Simulation summary

According to rev-vdW-DF2, AgTe₂O₅ (C2/c) (-0.8% biaxial strain in the (001) plane) has a density of states within about 0.4 eV of the Fermi level of 0.247 states/eV per atom, an energy relative to the unstrained cell of 0.776 meV/atom and a mean in-plane stress, positive in tension of -0.917 GPa.